Calculated properties

[DFT-HSE06] diamond cubic Si [Fd-3m], Al on Si's site next to interstitial Cr, charge +1, spin 2, about Cs symmetry, nucleus: Si with 3 Si at 2.34 to 2.39 Å, 1 Al at 2.47 Å and 1 Cr at 2.75 Å, 2.75 Å from the atom with the most spin: Voronoi spin population of the atom = 0.053 electrons, l = 0 projected spin population in the atom's PAW sphere = 0.002 electrons, net p-electron spin within the atom's projector augmented-wave sphere = 0.011 electrons, d-projected spin magnetization within the atom's PAW sphere = 0.003 electrons